Simulation summary

We ran DLPNO-CCSD(T)/CBS//B3LYP-D4 plus ωB97M-V/SMD solvation on HF-induced splitting of Si(OH)<sub>2</sub>F-OSi(OH)<sub>3</sub> (SiO<sub>2</sub> model cluster) at its Si–O bond under aqueous conditions (associative path, 1 extra explicit water, 1 M etchant) (remark: this method missed its lab check) and found that its Gibbs energy of the fourth transition state relative to the separated reactants (Si-O breaks, 25 °C) is 38.5 kJ/mol and its Gibbs energy of the product complex relative to the separated reactants (25 °C) is 12.5 kJ/mol.